First-principles data

Calculations on Al₂O₃/Al₀.₂₅Ga₀.₇₅N(0001) interface with a nearby oxygen vacancy (2.7 Å into amorphous Al₂O₃ from interface 1 (Ga face, (0001), of Al₀.₂₅Ga₀.₇₅N), site bonded to 4 Al) with r²SCAN (remark: one site in one model; includes a wider rearrangement of the stack; not converged with the cell's size; a lower structure may be missing; the same calculation in HSE06 missed its lab check) yield a (+2/0) charge transition level above the VBM of Al₀.₂₅Ga₀.₇₅N of 2.88 eV. Calculations on an N vacancy in the near-interface region of Si₃N₄ on polar-face Al₀.₂₅Ga₀.₇₅N (1.4 Å into amorphous Si₃N₄ from interface 2 (N face, (000-1), of Al₀.₂₅Ga₀.₇₅N), site bonded to 3 Si) with HSE06 (remark: one site in one model; not converged with the cell's size; this method missed its lab check) yield a (+1/-1) charge transition level above the VBM of Al₀.₂₅Ga₀.₇₅N of 2.97 eV, a trap depth below the Al₀.₂₅Ga₀.₇₅N conduction band edge, +1/-1 transition of 0.75 eV, a +1/-1 trap level above the valence band edge of amorphous Si₃N₄ of 2.42 eV and an energy from the +1/-1 transition level up to the amorphous Si₃N₄ CBM of 2.02 eV.